Calculated properties

[DFT (PBE)] CuSeS (100) in No. 29, 12.0 Å thick film: N(E) within ~0.2 eV of E_F = 0.568 states/eV per atom
[DFT (PBE)] W2TaSi6 in No. 69: N(E) within ~0.2 eV of E_F = 0.261 states/eV per atom
[DFT (PBE)] NiPtGeSi (100) in No. 31, 8.7 Å thick film: N(E) within ~0.2 eV of E_F = 0.456 states/eV per atom
[DFT (PBEsol)] Sn2CuAu in No. 164: N(E) within ~0.2 eV of E_F = 0.325 states/eV per atom, ⟨v_F⟩ = 11.52 10⁵ m/s
[revPBE] Sn4Au, (001)-oriented film, thickness ~10 Å, Pb replacing the outermost Sn atoms: N(E) within ~0.2 eV of E_F = 0.501 states/eV per atom
[r2SCAN meta-GGA] Al5GaAs6 (100) in No. 12, 13.4 Å thick film (remark: doubtful): N(E) within ~0.2 eV of E_F = 0.217 states/eV per atom
[DFT (PBEsol)] VTiSi4 in No. 22: N(E) within ~0.2 eV of E_F = 0.337 states/eV per atom
[DFT (PBEsol)] NiYC2 (010) in No. 38, 9.0 Å thick film: N(E) within ~0.2 eV of E_F = 0.408 states/eV per atom
[rev-vdW-DF2] ordered NiGe0.5Si0.5 (001) in No. 11, 5.7 Å thick film: N(E) within ~0.2 eV of E_F = 0.482 states/eV per atom
[DFT (PBE)] ordered WGe0.5Si1.5 (010) in No. 65, 4.0 Å thick film: N(E) within ~0.2 eV of E_F = 1.048 states/eV per atom
[r2SCAN meta-GGA] Mo3B2 (100) in No. 127, 12.1 Å thick film: N(E) within ~0.2 eV of E_F = 0.510 states/eV per atom
[DFT (PBE)] Pt3Gd (111) in No. 221, 11.8 Å thick film: N(E) within ~0.2 eV of E_F = 0.871 states/eV per atom, degree of spin polarisation around E_F = 2.45 %, highest spin moment of any atom = 6.944 μ_B
[DFT (PBEsol)] Al3Rh in No. 221: N(E) within ~0.2 eV of E_F = 0.309 states/eV per atom, ⟨v_F⟩ = 6.262 10⁵ m/s
[DFT-LDA] NbTa3TiC5 in No. 44: N(E) within ~0.2 eV of E_F = 0.313 states/eV per atom
[r2SCAN meta-GGA] Ni2B (dinickel boride) in No. 140, (101) surface plane, 4.8 Å thick film: N(E) within ~0.2 eV of E_F = 0.475 states/eV per atom
[DFT-LDA] CSi4 in No. 12 (remark: doubtful): N(E) within ~0.2 eV of E_F = 0.284 states/eV per atom
[DFT (PBE)] TaGeC2 (10-10) in No. 186, 14.1 Å thick film: N(E) within ~0.2 eV of E_F = 0.232 states/eV per atom
[AM05] AlCu in R-3m, (10-10) surface, 7.1 Å film: N(E) within ~0.2 eV of E_F = 0.271 states/eV per atom
[DFT (PBEsol)] BiSn (001) in No. 64, 13.0 Å thick film (remark: doubtful): N(E) within ~0.2 eV of E_F = 0.507 states/eV per atom
[RPBE] WSnO4 in Cmmm, (100) surface, 6.8 Å film: N(E) within ~0.2 eV of E_F = 0.227 states/eV per atom
[DFT (PBEsol)] HfWN2 in P-6m2, (11-20) surface, 8.8 Å film: N(E) within ~0.2 eV of E_F = 0.458 states/eV per atom
[DFT (PBE)] Ni3LiNa2O6 (001) in No. 2, 18.6 Å thick film (remark: doubtful): N(E) within ~0.2 eV of E_F = 0.213 states/eV per atom, degree of spin polarisation around E_F = 98.98 %
[DFT (PBE)] rutile VO2 in P42/mnm, (100) surface, 11.5 Å film: N(E) within ~0.2 eV of E_F = 0.461 states/eV per atom, degree of spin polarisation around E_F = 96.43 %, highest spin moment of any atom = 0.949 μ_B
[DFT-LDA] Ti2CN (11-20) in No. 166, 7.5 Å thick film: N(E) within ~0.2 eV of E_F = 0.368 states/eV per atom